{"compound": "rhombohedral ordered Si₀.₅Sn₀.₅", "space_group": "R3m", "method": "r²SCAN", "remark": "doubtful", "electron effective mass m* [m_0]": 0.14}
{"compound": "tetragonal Co₃Pd₂", "space_group": "I4/mmm", "system": "no spin", "method": "GGA-PBEsol", "average DOS within approximately ±0.4 eV of the Fermi level [states/eV per atom]": 2.348}